{"formula": "Ni2Sc5Si", "sg": "I4/mcm, No. 140", "xc": "DFT (r2SCAN)", "ħω_p (intraband, unscreened) [eV]": 2.17, "minimum principal-axis bare plasma energy ħω_p,min [eV]": 1.99, "lowest plasmon energy ħω_pl [eV]": 13.80, "plasmonic quality factor −ε1/ε2 at 633 nm": 0.19, "solar absorptance αs (opaque) [%]": 43, "daylight transmittance of a 10 nm film [%]": 30}